DFT results

orthorhombic Sn2PbBaO6 (Amm2), F_O defect (6-fold site), 8.33% F
functional: DFT-PBEsol
theoretical largest energy gap near the Fermi level: 0.539 eV
theoretical HOMO-LUMO energy gap ΔEHL: 0.000 eV

rhombohedral GaLiTe2 (R3m), neutral Vac_Te defect (next to 1 Ga and 3 Li), 28-atom cell, from the pure elements
functional: DFT-PBEsol
defect formation enthalpy ΔHf: 0.60 eV

triclinic BAlSbAs (P1)
functional: DFT-PBEsol
length of lattice vector a: 7.366 Å
lattice parameter b: 7.519 Å
cell length c: 7.710 Å

rhombohedral WTiCP (R3m)
functional: BLYP
density of states N(E) averaged over approximately EF ± 0.4 eV: 0.497 states/eV per atom

beta-tin Si (I41/amd), (0 0 1) facet, 4.6 Å film
functional: RPBE
remark: doubtful
density of states N(E) averaged over approximately EF ± 0.2 eV: 0.372 states/eV per atom

monoclinic AlInPAs (Cm)
functional: DFT-PBEsol
length of lattice vector a: 7.053 Å
lattice parameter b: 4.072 Å
cell length c: 7.096 Å
density ρ: 4.277 g cm⁻³
average nearest-neighbor distance: 2.470 Å
mean interatomic distance between aluminum and its 4 nearest neighbouring atoms: 2.446 Å

NdO (Fm-3m), (001) surface, 5.0 Å film
functional: DFT-PBEsol
net magnetic moment μ: 1.95 μ_B/atom

trigonal Cd4Ag7Cu (P-3m1)
functional: DFT-r2SCAN
density of states N(E) averaged over approximately EF ± 0.4 eV: 0.324 states/eV per atom